compound & symmetry & case & method & remark & result \\
\hline
the gas-phase dissociative ionization e⁻ + SiClBrI → SiClBr + I⁺ + 2 e⁻ & - & - & ωB97M-V//ωB97X-D3(BJ) & not checked against measurements & thermochemical threshold energy at 0 K 11.53 eV \\
gaseous Fe(C6H6) & - & name: (benzene)iron & PBE0-D3(BJ)//ωB97X-D3(BJ) & not checked against measurements & vertical ionization energy 5.97 eV; vertical electron affinity 0.38 eV \\
single Ru adatom on the Mo(110) surface whose outermost layer is one-quarter Ni & - & - & PBEsol & the same calculation in r2SCAN+rVV10 missed its lab check on metal adatoms; the added element's arrangement is assumed & adsorption energy from the free atom (negative if bound) -7.158 eV \\
zinc-blende GeSi & #216 & interstitial Na atom (Na$_{i}$), Δμ$_{i}$ = 0 for all elements, relative to the elemental phases & r2SCAN with HSE06 band edges & a lower state may be missing; not checked against measurements & formation energy with Fermi level in mid gap 1.39 eV; most stable charge with Fermi level in mid gap 1 e \\
Si(OH)$_{3}$–OSiH$_{3}$ + H2O (aqueous Si–O cleavage, SiO$_{2}$ cluster model) & - & in neat water with 4 additional explicit waters, associative route & LC-ωPBE-D3(BJ)/SMD//B3LYP-D4 & this method missed its lab check; the change with temperature is unreliable & log10 of the Eyring rate per bond in s⁻¹ (80 °C, in pure water) -1.3; log10 of the Eyring rate per bond in s⁻¹ (160 °C, in pure water) -0.7 \\
am-InGaZnO$_{4}$ & - & O atom (bonded to 1 In, 1 Ga and 2 Zn; 3.80 Å from the defect) at interstitial H (charge -1; as a hydroxyl; nearest metals Zn at 2.4 Å, Ga at 2.5 Å, Ga at 2.7 Å, Zn at 2.9 Å and Zn at 2.9 Å) & HSE06 on r2SCAN geometries & such values missed their lab check; a learned potential made the glass; it may ionize in a larger cell; metals trap two of the electrons, and in HSE06 such forms are almost never as stable as charge +1 & quadrupole coupling C_Q of ¹⁷O -3.68 MHz \\
electron-induced loss of a singly charged chlorine cation from gas-phase B(SiCl$_{3}$)Cl$_{2}$ leaving neutral B(SiCl$_{3}$)Cl and 2 free electrons & - & - & CCSD(T)//ωB97X-D3(BJ) & not checked against measurements & thermochemical threshold energy at 0 K 17.94 eV \\
a-In–Ga–Zn–O with cation ratio In:Ga:Zn = 1:1:2 & - & O atom (bonded to 3 In and 1 Zn; 3.21 Å from the defect) at an O vacancy holding two H (charge 0; as two H on metals; the missing O was bonded to 3 In and 1 Zn; nearest metals In at 2.1 Å, Zn at 2.3 Å, In at 2.5 Å, In at 2.6 Å and Zn at 3.4 Å) & HSE06 on r2SCAN geometries & such values missed their lab check; a learned potential made the glass; includes a lasting rearrangement of the glass & quadrupole coupling C_Q of ¹⁷O 2.04 MHz \\
amorphous Si3N4 with 4.3 NH2 and 4.3 NH per nm² & - & F atom (in C5HF6O2, which has no bond to the surface; bonded to C; one of 6 alike) of reacted hexafluoroacetylacetone (enol) (split into C5HF6O2 (with no bond to the surface) and H (on N)), coverage 0.86 per nm² & r2SCAN ΔSCF on r2SCAN+rVV10 geometries & not checked against measurements; one small patch, and a learned potential made the glass; the surface is metastable, as it has a lower form; other products may be lower & core-level F 1s binding-energy shift (relative to F bonded to C in gaseous Hhfac, 1.35 Å from its heavy neighbour) -2.30 eV; initial-state part of the F 1s shift (relative to F bonded to C in gaseous Hhfac, 1.35 Å from its heavy neighbour) -1.51 eV; final-state (screening) part of the F 1s shift (relative to F bonded to C in gaseous Hhfac, 1.35 Å from its heavy neighbour) -0.79 eV \\
Cd3In & Pm-3m & r2SCAN structure & r2SCAN + SOC & the lattice has imaginary phonons at 295 K in one or more functionals & ballistic conductance per area (across the (001) plane) 0.874 ×10¹⁵ S/m²; ballistic conductance per area (across the (110) plane) 0.869 ×10¹⁵ S/m²; ballistic conductance per area (across the (111) plane) 0.857 ×10¹⁵ S/m² \\
wurtzite gallium(III) nitride & - & substitutional Si impurity at the N site (Si$_{N}$), -1 charge state, excluding phonon scattering by free carriers, isotropic average & HSE06 (partly with r2SCAN force constants) + T-matrix and Boltzmann transport & the same calculation in r2SCAN missed its lab check on dopants that give free carriers; the defect's scattering is probably a little low; the change in the bonds probably reaches beyond the atoms calculated & lattice thermal conductivity at 300 K (1e17 defects/cm³) 238 W/(m K); lattice thermal conductivity at 300 K (1e18 defects/cm³) 235 W/(m K); lattice thermal conductivity at 300 K (1e19 defects/cm³) 211 W/(m K); lattice thermal conductivity at 300 K (1e20 defects/cm³) 129 W/(m K); lattice thermal conductivity at 300 K (1e21 defects/cm³) 51.4 W/(m K) \\
a free-standing (010) film of 5 cation layers cut from polar orthorhombic (Pmn21) HfO2 & - & indexed on a 3.4 × 5.1 × 3.8 Å cell, bare & one-shot HSE06 on r2SCAN+rVV10 orbitals and geometries & not checked against measurements & surface energy (mean of both faces) 1.42 J/m2; energy relative to the bulk monoclinic (P21/c) phase 593.5 meV per cation; energy of the crystal that it was cut from relative to the bulk monoclinic (P21/c) phase 136.2 meV per cation \\
4H-silicon carbide & - & substitutional Al impurity at the Si site complexed with an interstitial O atom (Al$_{Si}$–O$_{i}$), 4H polytype, charge 0, spin 1/2, on the quasi-cubic site of Si, about Cs symmetry, nucleus: Si with 4 C at 1.87 to 1.89 Å, 4.48 Å from the atom with the most spin, mean of 2 alike & HSE06 & the isotropic part lacks core polarization & principal ²⁹Si hyperfine value (smallest in size) -8.71 MHz; principal ²⁹Si hyperfine value (middle in size) -8.83 MHz; principal ²⁹Si hyperfine value (largest in size) -13.1 MHz \\
ruthenium metal (Ru) & #194 & freestanding 1.07-nm-thick (0001)-oriented thin film, slab of 5 atomic layers, ordered Cl adlayer (7.9 atoms/nm²) on the top surface, 300 K, transport along [11-20] & RPBE on rescaled r2SCAN geometries & not checked against measurements; the adsorbed atoms are so close that they probably repel and overlap & ballistic conductance per width 18.7 G₀/nm; ballistic conductance per cross-sectional area 1.35 ×10¹⁵ S/m²; ratio to the bulk's ballistic conductance per area 0.940; ratio to the bulk's conductivity (at the same constant relaxation time) 0.660; ratio to the clean film's ballistic conductance (along the same crystal direction) 0.776 \\
a-In–Ga–Zn–O with cation ratio In:Ga:Zn = 1:3:6 & - & Zn atom (bonded to 4 O; 3.79 Å from the defect) at interstitial H (charge -1; as a hydroxyl; nearest metals Zn at 2.3 Å, Zn at 2.4 Å, Ga at 2.4 Å, Zn at 2.7 Å and Zn at 2.9 Å) & LAK on r2SCAN geometries & such values missed their lab check; a learned potential made the glass; metals trap two of the electrons, and in HSE06 such forms are almost never as stable as charge +1 & quadrupole coupling C_Q of ⁶⁷Zn 23.9 MHz \\
AlH(N(CH$_{3}$)$_{2}$)2 surface species on (110)-oriented, Al/Ni-terminated NiAl & - & - & RPBE//rev-vdW-DF2 & the same calculation in rev-vdW-DF2 missed its lab check & adsorption energy (negative if bound) -1.17 eV; formation energy (against Al(s), CH4(g), NH3(g) and H2(g)) 3.38 eV \\